DFT results

With r2SCAN, we obtain for a Li-on-Zn substitution in cubic zinc monosulfide a lithium Bader net charge at a total defect charge of -1 of 0.87 e.